Computed values

- Zn7S4Se3 (R3m, No. 160), ordered, space group R3m, 43% unlike pairs: Stillinger-Weber (force field) energy relative to the R3m ordering with 29% unlike pairs 1.169 meV atom⁻¹
- In4Ga3Sb7 (R3m, No. 160), ordered, space group R3m, 14% unlike pairs: SCAN (remark: doubtful: it includes the strain energy of another functional's geometry) energy relative to the R3m ordering with 29% unlike pairs -0.676 meV atom⁻¹